First-principles data

formula  system  method  remark  energy of formation for charge state -1 [eV]
interstitial chlorine in amorphous indium zinc oxide (In:Zn = 1:5)  at a site where it rests at charge -1 as a chloride ion, with Cl bonded to Zn at 2.44 Å, Zn at 2.57 Å, Zn at 2.76 Å, In at 2.76 Å, Fermi level at the conduction band minimum, against ½Cl2  HSE06 hybrid DFT  a learned potential made the glass; not checked against measurements; one site in one model  -0.19